DFT results

Calculations on Zn_Al near the a-Al2O3/a-InGaZn4O7 interface (z = 5.2 Å into a-Al2O3 (z = 0 at interface 1), bonding neighbors: 4 O) with HSE06 hybrid DFT (remark: one site in one model; a metastable level; this method missed its lab check) yield a +1/0 CTL referenced to the VBM of amorphous InGaZn4O7 of 1.06 eV, a (+1/0) charge transition level below the CBM of amorphous InGaZn4O7 of 1.41 eV, a +1/0 CTL referenced to the VBM of amorphous Al2O3 of 1.21 eV and a (+1/0) charge transition level below the CBM of amorphous Al2O3 of 4.23 eV.

With HISS, we obtain for Zn_Hf near the a-HfO2/a-InGaZn4O7 interface (z = 4.7 Å into a-HfO2 (z = 0 at interface 1), bonding neighbors: 7 O) (remark: one site in one model; its depth differs with its charge; the same calculation in HSE06 missed its lab check) a 0/-2 CTL referenced to the VBM of amorphous InGaZn4O7 of 2.19 eV.